First-principles data

Task: estimate the r2SCAN+rVV10 result for a surface Zr atom (bonded to 6 O, and to N of the adsorbate; 1.8 Å below the adsorbate-free surface's top heavy atom) beside intact adsorbed aniline on surface-hydroxylated m-ZrO2(-111) (4.5 OH_br/nm²) (coverage 0.75 per nm²) (remark: a bond of the surface opens).
Answer: shortest Zr–O bond length 2.08 Å, max. Zr-O bond distance 2.22 Å and Zr(surface)-N(adsorbate) bond distance 2.44 Å